r2SCAN+rVV10 gives Gd4O3(O2)3 (Cm) (remark: the magnetic order is undecided) a net magnetization of 0.0 Bohr magnetons per atom.